Simulation summary

Calculations on the recoil ejection of Pt from the surface of bare (111) face of Pt (primary knock-on atom: outermost Pt with 9 Pt–Pt bonds to the surface, 7.781 eV along the outward normal, 0.80 nm² simulation cell, 0 K, one trajectory) with r2SCAN molecular dynamics yield a restoring force on Pt at 204.23 fs of 0.79 eV/Å and a restoring force on Pt at 270.23 fs of 0.35 eV/Å.